First-principles data

Calculations on the reaction Ru(EtCp)2 → Ru(EtCp)* + EtCp* (Ru(EtCp)2 = bis(ethylcyclopentadienyl)ruthenium) at a full inhibitor layer of 1-hexene (bound by BuCHCH2 → C6H11* + ½ H2; 2.7 per nm²), less one molecule per cell, on pristine Cu(111) (in-plane cell area 1.48 nm²) with optB88-vdW//r2SCAN+rVV10 (remark: not checked against measurements; from a constrained structure, not a true saddle; the inhibitors move aside, over an unknown barrier) yield a transition-state energy referenced to the reactants at infinite separation of 0.66 eV and a surface reaction barrier starting from the adsorbed state of 2.08 eV.

With rev-vdW-DF2//r2SCAN+rVV10, we obtain for the reaction CoCp2 → C10H9Co* + H* (by C-H scission; CoCp2 = bis(cyclopentadienyl)cobalt) at a full inhibitor layer of butanethiol (bound by BuSH → C4H9S* + ½ H2; 5.7 per nm²), less one molecule per cell, on pristine Ru(0001) (in-plane cell area 1.57 nm²) (remark: not checked against measurements; the inhibitors move aside, over an unknown barrier) a transition-state energy referenced to the reactants at infinite separation of 0.54 eV, a surface reaction barrier starting from the adsorbed state of 1.00 eV, an inhibitor-induced shift in transition-state energy (inhibited minus uninhibited surface, each at its best site) of 1.98 eV and a reaction energy from the separated reactants to the adsorbed products of -0.28 eV.

With r2SCAN+rVV10, we obtain for the reaction O-H* + Si(OH)(OtBu)3 → O-Si(OH)(OtBu)2* + tBuOH (Si(OH)(OtBu)3 = tris(tert-butoxy)(hydroxy)silane) at a full inhibitor layer of (dimethylamino)trimethylsilane (bound by SiMe3(NMe2) + H* → SiC3H9* + C2H7N; 0.7 per nm²) on methyl-functionalized amorphous SiO2 (model of SiOCH) with 2.8 Si-CH3/nm² and 1.4 OH/nm² (in-plane cell area 1.45 nm²) (remark: not checked against measurements; one patch of a glass that a learned potential made; the slab may have a lower form) a transition-state energy referenced to the reactants at infinite separation of 1.11 eV, a surface reaction barrier starting from the adsorbed state of 2.05 eV, an inhibitor-induced shift in transition-state energy (inhibited minus uninhibited surface, each at its best site) of 1.02 eV, a reaction energy from the separated reactants to the adsorbed products of -0.31 eV and a ΔE, separated reactants → separated products of 0.04 eV.

Calculations on the reaction O-[C2H6ClSi]* + Hf(NMe2)4 → O-Hf(NMe2)3* + [C2H6ClSi]NMe2 (Hf(NMe2)4 = tetrakis(dimethylamido)hafnium) at a full inhibitor layer of dichlorodimethylsilane (bound by SiMe2Cl2 + H* → SiC2H6Cl* + HCl; 3.3 per nm²), less one molecule per cell, on a-HfO2 slab with 6.7 surface OH per nm² (in-plane cell area 1.19 nm²) with r2SCAN+rVV10 (remark: not checked against measurements; an unconfirmed saddle; one patch of a glass that a learned potential made) yield a transition-state energy referenced to the reactants at infinite separation of 0.96 eV and a surface reaction barrier starting from the adsorbed state of 1.72 eV.

Calculations on the reaction Mo(MeCp)(CO)2(NO) → O* + C8H7MoNO2* (Mo(MeCp)(CO)2(NO) = dicarbonyl(methylcyclopentadienyl)(nitrosyl)molybdenum) at a full inhibitor layer of butanethiol (bound by BuSH → C4H9S* + ½ H2; 6.1 per nm²) on bare W(110) (1.48 nm² cell) with r2SCAN+rVV10 (remark: not checked against measurements; a structure isn't fully relaxed; from a constrained structure, not a true saddle; the inhibitors move aside, over an unknown barrier) yield a transition-state energy referenced to the reactants at infinite separation of 4.25 eV and a surface reaction barrier starting from the adsorbed state of 4.67 eV.

With optB88-vdW//r2SCAN+rVV10, we obtain for the reaction [C8H17O3P]H* + HfCl4 → [C8H17O3P]HfCl3* + HCl at a full inhibitor layer of octylphosphonic acid (bound by OctPO3H2 + NH2* → PC8H18O3* + NH3; 4.3 per nm²) on amorphous Si3N4 with 4.3 NH2 and 4.3 NH per 100 Å² of surface (in-plane cell area 1.16 nm²) (remark: not checked against measurements; from a constrained structure, not a true saddle; its edge-sharing tetrahedra may be unusually reactive; one patch of a glass that a learned potential made; the slab has a lower form; the top may be a constrained point on the way into the layer) a transition-state energy referenced to the reactants at infinite separation of 1.19 eV.

Calculations on the reaction HfCl4 → HfCl3* + Cl* at a full inhibitor layer of acetylacetone (enol) (bound by Hacac → C5H7O2* + ½ H2; 3.4 per nm²) on TiN(100) (clean surface) (in-plane cell area 1.78 nm²) with optB88-vdW//r2SCAN+rVV10 (remark: not checked against measurements; from a constrained structure, not a true saddle; the top may be a constrained point on the way into the layer) yield a transition-state energy referenced to the reactants at infinite separation of 0.39 eV and an inhibitor-induced shift in transition-state energy (inhibited minus uninhibited surface, each at its best site) of 2.23 eV.

With rev-vdW-DF2//r2SCAN+rVV10, we obtain for the reaction Mo(CO)6 → Mo(CO)5* + CO* at a full inhibitor layer of N,N-dimethylaniline (bound by PhNMe2 → C8H10N* + ½ H2; 2.0 per nm²) on bare Mo(110) (1.54 nm² cell) (remark: not checked against measurements; from a constrained structure, not a true saddle) a transition-state energy referenced to the reactants at infinite separation of 0.04 eV, a surface reaction barrier starting from the adsorbed state of 0.54 eV and an inhibitor-induced shift in transition-state energy (inhibited minus uninhibited surface, each at its best site) of 4.67 eV.